Simulation summary

r2SCAN+rVV10 predicts that the etch step (*O)3Si(OH) + HF(g) + HF(g) → (*O)2SiF(OH) + *OH + HF(g) (HF breaking the Si-O back bond, with a second HF as the proton's relay) on trimethylsilylated amorphous SiO2 (2.1 OSi(CH3)3 nm⁻², 2.1 OH nm⁻²) (Si site with initial Si-O bond lengths of 1.60, 1.61, 1.62 and 1.65 Å, cleavage of the 1.60 Å bond, 1.45 nm² surface cell) (remark: not checked against measurements; one patch of a glass that a learned potential made; one site of one small amorphous model) has a co-adsorption energy of both molecules before reaction (negative if bound) of -1.18 eV, a reaction energy (from the separated reactants to the separated products) of 0.42 eV, a reaction energy (from the separated reactants to the separated products, at the best site found) of -1.02 eV and a reaction energy (from the separated reactants to the adsorbed products, before desorption) of -0.06 eV.